| crystal | space group | system | method | mean nearest-neighbour (NN) spacing [Å] | geometric slab thickness excluding atomic radii [Å] | minimum nearest-neighbour distance [Å] |
|---|---|---|---|---|---|---|
| tetragonal Tl2FeGeTe4 | I-42m, no. 121 | (100) face, film 4.1 angstroms in thickness | DFT (PBEsol) | 2.797 | 2.677 | 2.572 |